Simulation summary

## bare Ta(110) surface, surface Ta atom (bonded to 10 Ta, and to 2 O of the adsorbate; 0.1 Å above the adsorbate-free surface's top heavy atom) beside intact adsorbed acetic acid, coverage 0.81 per nm²
r²SCAN+rVV10 results
remark: at best metastable, as a reacted form is lower
shortest Ta-Ta bond distance: 2.81 angstrom
longest Ta–Ta bond length: 3.39 angstrom
shortest surface–adsorbate Ta–O distance: 2.21 angstrom
longest Ta–O bond length to the adsorbate: 2.42 angstrom